We ran harmonic transition-state theory on r2SCAN+rVV10//rev-vdW-DF2 on the reaction Ti(N(CH3)2)2Cl* + AlH3Cl* → TiH(N(CH3)2)2Cl* + AlH2Cl* on Al-terminated Al3Ti(110) (remark: the same calculation in rev-vdW-DF2 missed its lab check on barriers) and found that its log10 of the forward rate constant in site⁻¹ s⁻¹ at 200 °C and unit coverages is 7.7, its log10 of the forward rate constant in site⁻¹ s⁻¹ at 300 °C and unit coverages is 8.6, its log10 of the forward rate constant in site⁻¹ s⁻¹ at 400 °C and unit coverages is 9.2 and its lg(k_rev/s⁻¹) at 300 °C, site-normalised, unit coverages is 6.7.
We ran harmonic transition-state theory on r2SCAN+rVV10//rev-vdW-DF2 on the reaction CHC* + O* → C2* + OH* on the Mo(111) surface (remark: the same calculation in rev-vdW-DF2 missed its lab check on barriers) and found that its log10 of the forward rate constant in site⁻¹ s⁻¹ at 200 °C and unit coverages is 3.7, its log10 of the forward rate constant in site⁻¹ s⁻¹ at 300 °C and unit coverages is 5.3, its log10 of the forward rate constant in site⁻¹ s⁻¹ at 400 °C and unit coverages is 6.5 and its lg(k_rev/s⁻¹) at 300 °C, site-normalised, unit coverages is 7.4.
We ran harmonic transition-state theory on RPBE//rev-vdW-DF2 on the reaction IrCp(CO)2* + O* → Ir(cyclo[CCHCHCHCH])(CO)2* + OH* on Ir(111) and found that its log10 of the forward rate constant in site⁻¹ s⁻¹ at 200 °C and unit coverages is 1.9, its log10 of the forward rate constant in site⁻¹ s⁻¹ at 300 °C and unit coverages is 4.0, its log10 of the forward rate constant in site⁻¹ s⁻¹ at 400 °C and unit coverages is 5.5 and its lg(k_rev/s⁻¹) at 300 °C, site-normalised, unit coverages is 2.4.
We ran harmonic transition-state theory on RPBE//rev-vdW-DF2 on CH2CH dissociation into CH2 and CH on the Ni-terminated (100) surface of δ-Ni2Si (lattice axes b < a < c) and found that its log10 of the forward rate constant in s⁻¹ at 200 °C is -1.3, its log10 of the forward rate constant in s⁻¹ at 300 °C is 1.1, its log10 of the forward rate constant in s⁻¹ at 400 °C is 2.9 and its lg(k_rev/s⁻¹) at 300 °C, site-normalised, unit coverages is 8.7.
When CH3NC(CH3)O* → CH3C(O)NCH2* + H* on Ru(0001) is calculated with harmonic transition-state theory on rev-vdW-DF2 (remark: this method missed its lab check on barriers), the log10 of the forward rate constant in s⁻¹ at 200 °C is 8.7, the log10 of the forward rate constant in s⁻¹ at 300 °C is 9.4, the log10 of the forward rate constant in s⁻¹ at 400 °C is 9.9 and the lg(k_rev/s⁻¹) at 300 °C, site-normalised, unit coverages is 5.8.
We ran harmonic transition-state theory on r2SCAN+rVV10//rev-vdW-DF2 on the surface reaction cyclo[CH(SiCl3)CHCHCHCH]* → cyclo[CH(SiCl2)CHCHCHCH]* + Cl* on a C54-TiSi2(111) surface terminated by Si (remark: the same calculation in rev-vdW-DF2 missed its lab check on barriers) and found that its log10 of the forward rate constant in s⁻¹ at 200 °C is 2.2, its log10 of the forward rate constant in s⁻¹ at 300 °C is 4.4, its log10 of the forward rate constant in s⁻¹ at 400 °C is 5.9, its lg(k_rev/s⁻¹) at 300 °C, site-normalised, unit coverages is 0.0 and its log10 of the reaction probability per gas-surface collision at 300 °C is -8.1.
When CH3CHCHC* → CH3CCHC* + H* on Rh(111) is calculated with harmonic transition-state theory on RPBE//rev-vdW-DF2, the log10 of the forward rate constant in s⁻¹ at 200 °C is 7.2, the log10 of the forward rate constant in s⁻¹ at 300 °C is 8.3, the log10 of the forward rate constant in s⁻¹ at 400 °C is 9.1 and the lg(k_rev/s⁻¹) at 300 °C, site-normalised, unit coverages is 8.1.
We ran harmonic transition-state theory on rev-vdW-DF2 on the elementary step *TaF → *Ta + *F on the Al-terminated (110) surface of Al3Ta (remark: this method missed its lab check on barriers) and found that its log10 of the forward rate constant in s⁻¹ at 200 °C is 2.5, its log10 of the forward rate constant in s⁻¹ at 300 °C is 4.2, its log10 of the forward rate constant in s⁻¹ at 400 °C is 5.5 and its lg(k_rev/s⁻¹) at 300 °C, site-normalised, unit coverages is 10.2.
When the surface step AlH(CH3)2Cl* + RuCl(CO)3* → Al(CH3)2Cl* + RuHCl(CO)3* on the aluminum-terminated (100) face of RuAl is calculated with harmonic transition-state theory on r2SCAN+rVV10//rev-vdW-DF2 (remark: the same calculation in rev-vdW-DF2 missed its lab check on barriers; no saddle, as the path falls straight to the products), the log10 of the forward rate constant in site⁻¹ s⁻¹ at 200 °C and unit coverages is -0.2, the log10 of the forward rate constant in site⁻¹ s⁻¹ at 300 °C and unit coverages is 2.1, the log10 of the forward rate constant in site⁻¹ s⁻¹ at 400 °C and unit coverages is 3.7 and the lg(k_rev/s⁻¹) at 300 °C, site-normalised, unit coverages is 5.8.
When the reaction Ni(cyclo[CCHCHCHCH])(Cp)* → Ni(Cp)* + cyclo[CCHCHCHCH]* on Al/Ni-terminated NiAl(110) is calculated with harmonic transition-state theory on r2SCAN+rVV10//rev-vdW-DF2 (remark: the same calculation in rev-vdW-DF2 missed its lab check on barriers; the saddle has no imaginary mode on a rigid slab), the log10 of the forward rate constant in s⁻¹ at 200 °C is 7.0, the log10 of the forward rate constant in s⁻¹ at 300 °C is 8.0, the log10 of the forward rate constant in s⁻¹ at 400 °C is 8.7 and the lg(k_rev/s⁻¹) at 300 °C, site-normalised, unit coverages is 7.2.
When the reaction NH3* + I* → NH2* + HI* on N/Ti-terminated TiN(100) is calculated with harmonic transition-state theory on r2SCAN+rVV10//rev-vdW-DF2 (remark: the same calculation in rev-vdW-DF2 missed its lab check on barriers; a lower minimum lies just before the saddle), the log10 of the forward rate constant in site⁻¹ s⁻¹ at 200 °C and unit coverages is -7.9, the log10 of the forward rate constant in site⁻¹ s⁻¹ at 300 °C and unit coverages is -4.2 and the log10 of the forward rate constant in site⁻¹ s⁻¹ at 400 °C and unit coverages is -1.6.
When *SiH2I2 → *SiHI2 + *H on the Co/Si-terminated CoSi(100) facet is calculated with harmonic transition-state theory on rev-vdW-DF2 (remark: this method missed its lab check on barriers; an adsorbate has partly split; it probably has a faster way to split; an earlier saddle may be higher), the log10 of the forward rate constant in s⁻¹ at 200 °C is 6.7, the log10 of the forward rate constant in s⁻¹ at 300 °C is 7.8 and the log10 of the forward rate constant in s⁻¹ at 400 °C is 8.6.
We ran harmonic transition-state theory on r2SCAN+rVV10//rev-vdW-DF2 on *CH3CH2CH2CH → *CH3CH2CH2C + *H on the Al/Rh-terminated RhAl(110) facet (remark: the same calculation in rev-vdW-DF2 missed its lab check on barriers) and found that its log10 of the forward rate constant in s⁻¹ at 200 °C is 7.9, its log10 of the forward rate constant in s⁻¹ at 300 °C is 8.9, its log10 of the forward rate constant in s⁻¹ at 400 °C is 9.6 and its lg(k_rev/s⁻¹) at 300 °C, site-normalised, unit coverages is 5.3.
When cyclo[CH2CHCHCHCH2CHCHCH]* → cyclo[CH2CHCHCHCHCHCHCH]* + H* on Si-terminated PtSi(011) (b < a < c) is calculated with harmonic transition-state theory on rev-vdW-DF2 (remark: this method missed its lab check on barriers), the log10 of the forward rate constant in s⁻¹ at 200 °C is 5.3, the log10 of the forward rate constant in s⁻¹ at 300 °C is 6.6, the log10 of the forward rate constant in s⁻¹ at 400 °C is 7.5 and the lg(k_rev/s⁻¹) at 300 °C, site-normalised, unit coverages is 7.0.
When CH3NH* → CH2NH* + H* on Cu(111) is calculated with harmonic transition-state theory on optB88-vdW//rev-vdW-DF2 (remark: the same calculation in rev-vdW-DF2 missed its lab check on barriers), the log10 of the forward rate constant in s⁻¹ at 200 °C is 2.5, the log10 of the forward rate constant in s⁻¹ at 300 °C is 4.4, the log10 of the forward rate constant in s⁻¹ at 400 °C is 5.7 and the lg(k_rev/s⁻¹) at 300 °C, site-normalised, unit coverages is 6.4.
We ran harmonic transition-state theory on r2SCAN+rVV10//rev-vdW-DF2 on the decomposition of surface-bound SiClOCH3 to surface-bound CH3O and SiCl on silicon-terminated NbSi2(10-12) (remark: the same calculation in rev-vdW-DF2 missed its lab check on barriers; the barrier may be too low, as DFT didn't follow the whole path) and found that its log10 of the forward rate constant in s⁻¹ at 200 °C is 10.9, its log10 of the forward rate constant in s⁻¹ at 300 °C is 11.1, its log10 of the forward rate constant in s⁻¹ at 400 °C is 11.4 and its lg(k_rev/s⁻¹) at 300 °C, site-normalised, unit coverages is 5.1.
We ran harmonic transition-state theory on optB88-vdW//rev-vdW-DF2 on decomposition of adsorbed CH3CH(C)NC(CH3)NCH(CH)CH3 to adsorbed CH3CH(C)NC(CH3)N and adsorbed CH3CHCH on the Co(0001) surface (remark: the same calculation in rev-vdW-DF2 missed its lab check on barriers) and found that its log10 of the forward rate constant in s⁻¹ at 200 °C is 4.1, its log10 of the forward rate constant in s⁻¹ at 300 °C is 5.7, its log10 of the forward rate constant in s⁻¹ at 400 °C is 6.9 and its lg(k_rev/s⁻¹) at 300 °C, site-normalised, unit coverages is 0.3.
When *CH3N(CH3)CH2CHN(C)CH3 → *CH3N(CH2)CH2CHN(C)CH3 + *H on the Al/Co-terminated CoAl(110) facet is calculated with harmonic transition-state theory on optB88-vdW//rev-vdW-DF2 (remark: the same calculation in rev-vdW-DF2 missed its lab check on barriers), the log10 of the forward rate constant in s⁻¹ at 200 °C is 5.8, the log10 of the forward rate constant in s⁻¹ at 300 °C is 7.0, the log10 of the forward rate constant in s⁻¹ at 400 °C is 7.9 and the lg(k_rev/s⁻¹) at 300 °C, site-normalised, unit coverages is 3.6.
We ran harmonic transition-state theory on r2SCAN+rVV10//rev-vdW-DF2 on the dissociation step *C2H5 → *CH3 + *CH2 on the (110) facet of IrAl terminated by both Al and Ir (remark: the same calculation in rev-vdW-DF2 missed its lab check on barriers) and found that its log10 of the forward rate constant in s⁻¹ at 200 °C is -3.0, its log10 of the forward rate constant in s⁻¹ at 300 °C is -0.3, its log10 of the forward rate constant in s⁻¹ at 400 °C is 1.6 and its lg(k_rev/s⁻¹) at 300 °C, site-normalised, unit coverages is 1.2.
When Cl* + NH3* → HCl* + NH2* on Al-terminated θ-CuAl2(001) is calculated with harmonic transition-state theory on r2SCAN+rVV10//rev-vdW-DF2 (remark: the same calculation in rev-vdW-DF2 missed its lab check on barriers; a lower minimum lies just before the saddle), the log10 of the forward rate constant in site⁻¹ s⁻¹ at 200 °C and unit coverages is -5.3, the log10 of the forward rate constant in site⁻¹ s⁻¹ at 300 °C and unit coverages is -2.2 and the log10 of the forward rate constant in site⁻¹ s⁻¹ at 400 °C and unit coverages is 0.0.
We ran harmonic transition-state theory on r2SCAN+rVV10//rev-vdW-DF2 on the reaction CNH2* → NH2* + C* on Si-terminated TiSi(210) (axes b < c < a) (remark: the same calculation in rev-vdW-DF2 missed its lab check on barriers) and found that its log10 of the forward rate constant in s⁻¹ at 200 °C is -5.2, its log10 of the forward rate constant in s⁻¹ at 300 °C is -1.9 and its log10 of the forward rate constant in s⁻¹ at 400 °C is 0.4.
When decomposition of adsorbed CH3OH to adsorbed CH3 and adsorbed OH on the Ni(111) surface is calculated with harmonic transition-state theory on RPBE//rev-vdW-DF2, the log10 of the forward rate constant in s⁻¹ at 200 °C is -5.7, the log10 of the forward rate constant in s⁻¹ at 300 °C is -2.5, the log10 of the forward rate constant in s⁻¹ at 400 °C is -0.2, the lg(k_rev/s⁻¹) at 300 °C, site-normalised, unit coverages is -4.6 and the log10 of the reaction probability per gas-surface collision at 300 °C is -18.8.
When the elementary step H2* + F* → HF* + H* on tetragonal WSi2(112) with Si termination is calculated with harmonic transition-state theory on r2SCAN+rVV10//rev-vdW-DF2 (remark: the same calculation in rev-vdW-DF2 missed its lab check on barriers), the log10 of the forward rate constant in site⁻¹ s⁻¹ at 200 °C and unit coverages is -8.9, the log10 of the forward rate constant in site⁻¹ s⁻¹ at 300 °C and unit coverages is -5.8, the log10 of the forward rate constant in site⁻¹ s⁻¹ at 400 °C and unit coverages is -3.6 and the lg(k_rev/s⁻¹) at 300 °C, site-normalised, unit coverages is 5.5.
When the reaction SiHCH3* → SiCH3* + H* on Si-terminated ZrSi2(021) (axes c < a < b) is calculated with harmonic transition-state theory on RPBE//rev-vdW-DF2, the log10 of the forward rate constant in s⁻¹ at 200 °C is 11.0, the log10 of the forward rate constant in s⁻¹ at 300 °C is 11.4, the log10 of the forward rate constant in s⁻¹ at 400 °C is 11.7 and the lg(k_rev/s⁻¹) at 300 °C, site-normalised, unit coverages is 6.9.
We ran harmonic transition-state theory on rev-vdW-DF2 on the conversion of Ta(CH3)3(NH2)Cl2* + H* to Ta(CH3)2(NH2)Cl2* + CH4* on the N termination of ε-TaN(10-11) (remark: this method missed its lab check on barriers; a bond is so stretched that an adsorbate may be little more than its pieces; a pose with a barely broken bond is lower; the barrier may be far too high, as the path may not begin at the reactant's lowest pose; the path may not begin at the reactant's pose) and found that its log10 of the forward rate constant in site⁻¹ s⁻¹ at 200 °C and unit coverages is -2.1, its log10 of the forward rate constant in site⁻¹ s⁻¹ at 300 °C and unit coverages is 0.7 and its log10 of the forward rate constant in site⁻¹ s⁻¹ at 400 °C and unit coverages is 2.6.
When the reaction SiH* → H* + Si* on Ru/Si-terminated CsCl-type RuSi(110) is calculated with harmonic transition-state theory on RPBE//rev-vdW-DF2, the log10 of the forward rate constant in s⁻¹ at 200 °C is 8.6, the log10 of the forward rate constant in s⁻¹ at 300 °C is 9.5, the log10 of the forward rate constant in s⁻¹ at 400 °C is 10.1 and the lg(k_rev/s⁻¹) at 300 °C, site-normalised, unit coverages is 11.3.
We ran harmonic transition-state theory on optB88-vdW//rev-vdW-DF2 on the reaction TaF5* + Si* → TaF4* + SiF* on Si-terminated TaSi2(10-12) (remark: the same calculation in rev-vdW-DF2 missed its lab check on barriers) and found that its log10 of the forward rate constant in site⁻¹ s⁻¹ at 200 °C and unit coverages is 4.9, its log10 of the forward rate constant in site⁻¹ s⁻¹ at 300 °C and unit coverages is 6.2, its log10 of the forward rate constant in site⁻¹ s⁻¹ at 400 °C and unit coverages is 7.2 and its lg(k_rev/s⁻¹) at 300 °C, site-normalised, unit coverages is 3.0.
We ran harmonic transition-state theory on r2SCAN+rVV10//rev-vdW-DF2 on the reaction CHCO* → CHC* + O* on W(110) (remark: the same calculation in rev-vdW-DF2 missed its lab check on barriers) and found that its log10 of the forward rate constant in s⁻¹ at 200 °C is 4.6, its log10 of the forward rate constant in s⁻¹ at 300 °C is 6.0, its log10 of the forward rate constant in s⁻¹ at 400 °C is 7.1 and its lg(k_rev/s⁻¹) at 300 °C, site-normalised, unit coverages is -14.2.